{"compound": "Al2B4N5P", "space_group": "R3", "method": "rev-vdW-DF2", "volume per atom [A^3/atom]": 11.1}
{"compound": "Nb3O10V", "space_group": "P1", "method": "SevenNet-0+D3(BJ) (machine-learned potential)", "volume per atom [A^3/atom]": 11.9}
{"compound": "Al4CrRu5", "space_group": "P4/mmm", "method": "SevenNet-l3i5 (machine-learned potential)", "volume per atom [A^3/atom]": 13.5}
{"compound": "Ag2CdMg3Sc6", "space_group": "I4mm", "method": "DFT-r2SCAN", "volume per atom [A^3/atom]": 21.8}